Calculations on Zn$_{2}$Pt$_{16}$Si$_{9}$ (space group P1, triclinic) (two dopants in close proximity) with TM yield a density of states within about 0.4 eV of the Fermi level of 0.222 states/eV per atom.

With DFT-r2SCAN, we obtain for neutral V$_{\mathrm{K}}$ in K$_{2}$ZrTaO$_{6}$ (space group Fm$\bar{3}$m, cubic) (supercell size: 30 atoms) a density of states within about 0.4 eV of the Fermi level of 0.562 states/eV per atom.

With DFT-HSE06, we obtain for K$_{2}$TaSnO$_{6}$ (space group Fm$\bar{3}$m, cubic) a density of states within about 0.4 eV of the Fermi level of 0.414 states/eV per atom.

Calculations on neutral Co$_{\mathrm{Ir}}$ in IrCo$_{3}$Si$_{2}$ (space group Pmc2$_{1}$, orthorhombic) (supercell size: 24 atoms) with r2SCAN+rVV10 yield a density of states within about 0.4 eV of the Fermi level of 0.603 states/eV per atom, a spin polarisation near the Fermi level of -41.86 %, a net spin moment of the cell of 11.55 μB and a largest spin moment on one atom of 1.427 μB.

With v2-sregTM, we obtain for Sn$_{4}$As$_{3}$S (space group Cmmm, orthorhombic) (remark: doubtful: the cell's symmetry or starting geometry may have kept it from a lower structure) a density of states within about 0.4 eV of the Fermi level of 0.418 states/eV per atom.

With optPBE-vdW, we obtain for neutral Sr$_{\mathrm{Ca}}$ (next to 4 Ba and 8 Ca) in Ba$_{4}$Sr$_{4}$Ca$_{5}$ (space group P$\bar{1}$, triclinic) (supercell size: 26 atoms) a density of states within about 0.4 eV of the Fermi level of 1.600 states/eV per atom.

With N12, we obtain for neutral H$_{\mathrm{i}}$ in MgHfNi$_{4}$ (space group F$\bar{4}$3m, cubic) (supercell size: 24 atoms) a density of states within about 0.4 eV of the Fermi level of 0.696 states/eV per atom.

Calculations on Tl$_{5}$In$_{3}$C$_{6}$ (space group Pm, monoclinic) with DFT-r2SCAN yield a density of states within about 0.4 eV of the Fermi level of 0.155 states/eV per atom.

With MS-B86bl, we obtain for Ni8Si (space group I4/mmm) a density of states within about 0.4 eV of the Fermi level of 0.937 states/eV per atom, a spin polarisation near the Fermi level of -49.44 % and a largest spin moment on one atom of 0.506 μB.

Calculations on Li$_{\mathrm{Au}}$ (next to 8 Au, 3 In and 1 Pd) in PdAu$_{3}$In$_{2}$ (space group C2/m, monoclinic) (1/18 substitution) with DFT-PBEsol yield a density of states within about 0.4 eV of the Fermi level of 0.311 states/eV per atom.

With DFT-r2SCAN, we obtain for InSn3 (space group I4/mmm) a density of states within about 0.4 eV of the Fermi level of 0.505 states/eV per atom.

With DFT-PBEsol, we obtain for CoNiCu$_{2}$ (space group P3m1, trigonal) a density of states within about 0.4 eV of the Fermi level of 0.865 states/eV per atom, a spin polarisation near the Fermi level of -56.73 % and a largest spin moment on one atom of 1.662 μB.

With DFT-PBEsol, we obtain for neutral Ga$_{\mathrm{Zn}}$ in Mg$_{3}$ZnGa$_{4}$ (space group P$\bar{1}$, triclinic) (supercell size: 32 atoms) a density of states within about 0.4 eV of the Fermi level of 0.369 states/eV per atom.

With HSEsol, we obtain for V$_{8}$GaC$_{4}$ (space group P$\bar{1}$, triclinic) a density of states within about 0.4 eV of the Fermi level of 0.448 states/eV per atom.

With r2SCAN+SOC, we obtain for Hf2Ni3CuAl2 (space group P3m1) a density of states within about 0.4 eV of the Fermi level of 0.453 states/eV per atom.

Calculations on Cd$_{\mathrm{Ag}}$ in Sr$_{4}$PtAg (space group P4/mmm, tetragonal) (1/4 substitution) with EV93 yield a density of states within about 0.4 eV of the Fermi level of 0.749 states/eV per atom.

Calculations on MgRuO$_{4}$ (space group I4$_{1}$/a, tetragonal) with DFT-PBEsol yield a density of states within about 0.4 eV of the Fermi level of 0.545 states/eV per atom, a spin polarisation near the Fermi level of 13.21 % and a largest spin moment on one atom of 0.562 μB.

Calculations on Na$_{\mathrm{Ca}}$ in Ca$_{2}$Zn$_{3}$InGa$_{4}$ (space group C222, orthorhombic) (1/6 substitution) with DFT-r2SCAN yield a density of states within about 0.4 eV of the Fermi level of 0.298 states/eV per atom.

Calculations on Br$_{\mathrm{Te}}$ (site 2 of 5) in Pt$_{4}$S$_{3}$Te$_{5}$ (space group P3m1, trigonal) (1/20 substitution) with HSE06+D3(BJ) yield a density of states within about 0.4 eV of the Fermi level of 0.229 states/eV per atom.

Calculations on Sr$_{\mathrm{La}}$ (17-fold site) in La$_{3}$Ru$_{2}$Zn$_{9}$ (space group C2/m, monoclinic) (1/6 substitution) with BEEF-vdW yield a density of states within about 0.4 eV of the Fermi level of 0.655 states/eV per atom.

Calculations on Pb substituting for Ga in B2 CoGa (space group Pm-3m) (1 in 16) with DFT-r2SCAN yield a density of states within about 0.4 eV of the Fermi level of 0.480 states/eV per atom, a spin polarisation near the Fermi level of 14.31 %, a net spin moment of the cell of 7.707 μB and a largest spin moment on one atom of 0.869 μB.

Calculations on neutral Sc$_{\mathrm{Y}}$ (site 3 of 4) in Y$_{4}$ScSe$_{7}$ (space group Cm, monoclinic) (supercell size: 36 atoms) with HSE12s yield a density of states within about 0.4 eV of the Fermi level of 0.166 states/eV per atom.

With DFT-r2SCAN, we obtain for a neutral Ga vacancy (11-fold site) in BaNi4Ga6 (space group P-6m2) (33-atom cell) a density of states within about 0.4 eV of the Fermi level of 0.455 states/eV per atom.

Calculations on ScFe$_{4}$Si$_{2}$ (space group P4$_{2}$/mnm, tetragonal) with DFT-PBEsol yield a density of states within about 0.4 eV of the Fermi level of 0.840 states/eV per atom, a spin polarisation near the Fermi level of -3.79 % and a largest spin moment on one atom of 0.952 μB.